Ta2NiS6, neutral vacant Ta site (VTa) in a sheet, relative to the pure elements, supercell of 27 atoms
functional: AM05
remark: doubtful: it includes the strain energy of another functional's geometry
ΔEf: 6.22 eV

TiZr7N8 [No. 123], neutral B interstitial (B_i), relative to the pure elements, supercell of 32 atoms
functional: PET-MAD-S 1.6 (machine-learned potential)
ΔEf: 3.09 eV

SnW2TaS8 [No. 44], neutral F interstitial (F_i), relative to the pure elements, supercell of 24 atoms
functional: r2SCAN+rVV10+SOC
remark: doubtful: it includes the strain energy of another functional's geometry
ΔEf: -1.86 eV

Al3Pt12Nb [No. 123], neutral vacant Al site (VAl) (site 1 of 2), relative to the pure elements, supercell of 32 atoms
functional: PET-MAD-S 1.6 (machine-learned potential)
ΔEf: 3.50 eV

CuAu6 [No. 123], neutral C interstitial (C_i), in the copper-rich limit, using a cell of 28 atoms
functional: SevenNet-l3i5 (machine-learned potential)
ΔEf: 3.40 eV

Ga4InBP6 [No. 1], neutral vacant Ga site (VGa) (site 2 of 4), relative to the pure elements, supercell of 24 atoms
functional: MACE-MPA-0 (machine-learned potential)
ΔEf: 2.81 eV

Al6Zn2Fe [No. 189], neutral Zn-on-Al antisite (ZnAl) (13-fold site), relative to the pure elements, supercell of 27 atoms
functional: LDA
remark: doubtful: it includes the strain energy of another functional's geometry
ΔEf: 0.27 eV

LaHCl2 [R3m], neutral Cu interstitial, 28-atom cell, from the pure elements
functional: r2SCAN+D3(BJ)
remark: doubtful: it includes the strain energy of another functional's geometry
ΔEf: 3.04 eV

Pb7S6Se [No. 148], neutral vacant Pb site (VPb) (next to 6 S), relative to the pure elements, supercell of 28 atoms
functional: PET-MAD-S 1.6 (machine-learned potential)
ΔEf: 1.88 eV

Sn2GeSeTe2 [P3m1], neutral Se vacancy (next to 3 Ge and 3 Sn), 48-atom cell, from the pure elements
functional: N12
remark: doubtful: it includes the strain energy of another functional's geometry
ΔEf: 2.30 eV

Al3B2N5 [No. 160], neutral vacant Al site (VAl) (site 2 of 3), relative to the pure elements, supercell of 40 atoms
functional: rMS-RPBEl
remark: doubtful: it includes the strain energy of another functional's geometry
ΔEf: 7.32 eV

Zn2HgSSe2 [No. 156], neutral S-on-Se antisite (SSe) (next to 1 Hg and 3 Zn), relative to the pure elements, supercell of 24 atoms
functional: PBEsol
ΔEf: -0.15 eV

Cu2Ge [P4/nmm], neutral Cu vacancy (12-fold site), 24-atom cell, Cu-rich
functional: PET-OMAD-S (machine-learned potential)
ΔEf: 0.70 eV

Pt3Zr2Se10 [No. 164], neutral vacant Zr site (VZr), relative to the pure elements, supercell of 45 atoms
functional: r2SCAN+D3(BJ)
ΔEf: 7.71 eV

Ir4ScSr2Ge3 [No. 115], neutral Sc-on-Ir antisite (ScIr) (site 1 of 3), relative to the pure elements, supercell of 30 atoms
functional: PET-MAD-S 1.6 (machine-learned potential)
ΔEf: 0.63 eV

Nb3WO6 [P1], neutral H interstitial, 30-atom cell, from the pure elements
functional: HSE06
remark: doubtful: it includes the strain energy of another functional's geometry
ΔEf: -0.76 eV

AlNiPdTi [No. 216], neutral vacant Ti site (VTi), relative to the pure elements, supercell of 32 atoms
functional: PET-OMat-S (machine-learned potential)
ΔEf: 1.30 eV

Sr15Ba [No. 123], neutral vacant Sr site (VSr) (site 5 of 7), in the strontium-rich limit, using a cell of 32 atoms
functional: r2SCAN
ΔEf: 1.16 eV

Ru5Pt7 [Cm], neutral Pt vacancy (site 1 of 7), 36-atom cell, Pt-rich
functional: HSE06
remark: doubtful: it includes the strain energy of another functional's geometry
ΔEf: 1.81 eV

GaPdNb6 [No. 200], neutral Nb-on-Ga antisite (NbGa), relative to the pure elements, supercell of 32 atoms
functional: r2SCAN+rVV10
ΔEf: 0.56 eV

Ba2CaYTe4 [P2/m], neutral Te vacancy (next to 3 Ba, 2 Ca and 1 Y), 32-atom cell, from the pure elements
functional: AM05
remark: doubtful: it includes the strain energy of another functional's geometry
ΔEf: 4.58 eV

GaIn2Ag9 [No. 123], neutral Ag-on-In antisite (AgIn), relative to the pure elements, supercell of 24 atoms
functional: PBEsol
ΔEf: 0.13 eV

Pt2Se3Te, neutral Te-on-Se antisite (site 3 of 3) in a sheet, 24-atom cell, from the pure elements
functional: LDA
remark: doubtful: it includes the strain energy of another functional's geometry
ΔEf: 0.09 eV

AlInSb2 [No. 6], neutral vacant Al site (VAl) (site 1 of 3), relative to the pure elements, supercell of 48 atoms
functional: PBEsol
remark: doubtful
ΔEf: 2.17 eV

InAl5Sb6 [Pm], neutral Sb vacancy (site 2 of 6), 24-atom cell, from the pure elements
functional: PBEsol
ΔEf: 2.88 eV

vacancy-ordered double perovskite rubidium hexaiodotellurate [No. 128], neutral I-on-Te antisite (ITe), relative to the pure elements, supercell of 36 atoms
functional: r2SCAN+D4
remark: doubtful: it includes the strain energy of another functional's geometry
ΔEf: 1.92 eV

BiIn2Ni6Sb [No. 187], neutral C interstitial (C_i), relative to the pure elements, supercell of 30 atoms
functional: PBEsol
remark: doubtful: a reported test of magnetic order or of stability may not show what is said of it
ΔEf: 0.48 eV

ScYN2 [No. 12], neutral Y-on-Sc antisite (YSc) (site 2 of 2), relative to the pure elements, supercell of 32 atoms
functional: r2SCAN+D3(BJ)-ATM
remark: doubtful: it includes the strain energy of another functional's geometry
ΔEf: 0.43 eV

Ti3LiO6 [No. 146], neutral Li-on-Ti antisite (LiTi) (site 3 of 3), relative to the pure elements, supercell of 40 atoms
functional: mBEEF
remark: doubtful: it includes the strain energy of another functional's geometry
ΔEf: 0.17 eV

Pb4S2SeTe [No. 6], neutral vacant S site (VS) (site 1 of 2), relative to the pure elements, supercell of 32 atoms
functional: vdW-DF-C09
remark: doubtful: it includes the strain energy of another functional's geometry
ΔEf: 2.91 eV

Co5Si3 [No. 193], neutral vacant Co site (VCo) (15-fold site), in the cobalt-rich limit, using a cell of 32 atoms
functional: PBEsol
ΔEf: 0.73 eV

Engel's salt (KMgH9C2O10), neutral vacant H site (VH) (site 1 of 5), relative to the pure elements, supercell of 46 atoms
functional: r2SCAN+D3(BJ)-ATM
ΔEf: 2.69 eV